Calculated properties

With transition-state theory on r²SCAN+rVV10, we obtain for the ligand transfer O* + COF2 → O-COF* + F*, which hands F to a top Y atom (originally bonded to 5 O) on clean bixbyite Y₂O₃(111) (surface area of 1.94 nm² per cell) (remark: not checked against measurements; a higher saddle may lie on the way; the saddle covers only a later part of the step) a log10 of the rate constant of crossing the barrier in s⁻¹ (from the adsorbed state, 150 °C) of 4.2, a log10 of the rate constant of crossing the barrier in s⁻¹ (from the adsorbed state, 250 °C) of 6.0 and a log10 of the rate constant of crossing the barrier in s⁻¹ (from the adsorbed state, 350 °C) of 7.3.

With transition-state theory on ωB97M-V//r²SCAN+rVV10, we obtain for the ligand transfer F* + GaCl3 → Cl* + GaFCl2, which hands Cl to a top Hf atom (originally bonded to 5 F and 1 O) on a-HfO₂ surface, F surface density 6.7 nm⁻² (surface area of 1.19 nm² per cell) (remark: r2SCAN+rVV10 missed its lab check on barriers; a higher saddle may lie on the way; a lower path may exist; one patch of a glass that a learned potential made; the barrier may be largely the molecule's release from another site; the products lie above the transition state; the surface is metastable, as it has a lower form) a log10 of the rate constant of crossing the barrier in s⁻¹ (from the adsorbed state, 150 °C) of 4.2, a log10 of the rate constant of crossing the barrier in s⁻¹ (from the adsorbed state, 250 °C) of 5.7 and a log10 of the rate constant of crossing the barrier in s⁻¹ (from the adsorbed state, 350 °C) of 6.7.

With transition-state theory on rev-vdW-DF2//r²SCAN+rVV10, we obtain for the reaction AsH3(g) → AsH2* + H* (dissociative adsorption; AsH2 goes to the Ge atom and H to the P atom) at the two atoms of one dimer (bare Ge and bare P) on unpassivated, adsorbate-free Ge(001) surface, 2×1 (A = 2.56 nm² per surface cell) (remark: r2SCAN+rVV10 missed its lab check on barriers; the adsorbed state is at another site) a log10 of the rate constant of crossing the barrier in s⁻¹ (from the adsorbed state, 300 °C) of 6.4, a log10 of the rate constant of crossing the barrier in s⁻¹ (from the adsorbed state, 400 °C) of 7.3 and a log10 of the rate constant of crossing the barrier in s⁻¹ (from the adsorbed state, 500 °C) of 8.0.

With transition-state theory on RPBE//r²SCAN+rVV10, we obtain for the etch step (*O)SiF3 + HF(g) + MeOH(g) → *OH + CH3OH(g) + SiF4(g) (HF breaking the last Si-O back bond, with MeOH as the proton's relay; once the site has reacted with 2 HF) on α-cristobalite SiO₂(101) at a single-silanol coverage of 4.9 groups/nm² (simulation cell of 1.63 nm²) (remark: r2SCAN+rVV10 missed its lab check on barriers; the saddle may be that of another motion; this method's largest rise lies between other states) a log10 of the rate constant of crossing the barrier in s⁻¹ (from the adsorbed state, 25 °C) of -4.8 and a log10 of the rate constant of crossing the barrier in s⁻¹ (from the adsorbed state, 250 °C) of 2.2.

With transition-state theory on HSE06-D3(BJ)//r²SCAN+rVV10, we obtain for the reaction F* + H* → HF(g) (recombinative desorption) at the two atoms of one dimer (Ge-F and Ge-H) on otherwise clean Ge(001)-2×1 (2.56 nm² cell) (remark: r2SCAN+rVV10 missed its lab check on barriers) a log10 of the rate constant of crossing the barrier in s⁻¹ (300 °C) of -1.6, a log10 of the rate constant of crossing the barrier in s⁻¹ (400 °C) of 0.6 and a log10 of the rate constant of crossing the barrier in s⁻¹ (500 °C) of 2.2.

With transition-state theory on r²SCAN+rVV10, we obtain for the reaction H2S → SH* + H* (dissociative adsorption) on InAs(110) surface without adsorbates (A = 1.57 nm² per surface cell) (remark: this method missed its lab check on barriers) a log10 of the rate constant of crossing the barrier in s⁻¹ (from the adsorbed state, 300 °C) of 4.8 and a log10 of the rate constant of crossing the barrier in s⁻¹ (from the adsorbed state, 400 °C) of 6.0.

Calculations on the reaction O-H* + O-Ti(OH)3* → (O)2Ti(OH)2* + H2O (condensation; following O-H* + TiCl4 → O-TiCl3* + HCl and then O-TiCl3* + H2O → O-TiCl2(OH)* + HCl and then O-TiCl2(OH)* + H2O → O-TiCl(OH)2* + HCl and then O-TiCl(OH)2* + H2O → O-Ti(OH)3* + HCl; the grafted Ti is bonded to two O of the surface) on hydroxylated TiO₂ (anatase) (001), 4.7 terminal OH/nm^2 (A = 1.28 nm² per surface cell) with transition-state theory on HSE06-D3(BJ)//r²SCAN+rVV10 (remark: not checked against measurements; the products lie above the transition state) yield a log10 of the rate constant of crossing the barrier in s⁻¹ (100 °C) of 6.9, a log10 of the rate constant of crossing the barrier in s⁻¹ (200 °C) of 8.0, a log10 of the rate constant of crossing the barrier in s⁻¹ (300 °C) of 8.8 and a log10 of the rate constant of crossing the barrier in s⁻¹ (400 °C) of 9.3.

With transition-state theory on r²SCAN+rVV10, we obtain for the reaction AlMe2(OiPr) → AlMe(OiPr)* + Me* (dissociative adsorption) on unpassivated Al(111) surface (A = 1.10 nm² per surface cell) (remark: this method missed its lab check on barriers) a log10 of the rate constant of crossing the barrier in s⁻¹ (from the adsorbed state, 100 °C) of 4.0, a log10 of the rate constant of crossing the barrier in s⁻¹ (from the adsorbed state, 200 °C) of 5.9, a log10 of the rate constant of crossing the barrier in s⁻¹ (from the adsorbed state, 300 °C) of 7.1 and a log10 of the rate constant of crossing the barrier in s⁻¹ (from the adsorbed state, 400 °C) of 7.9.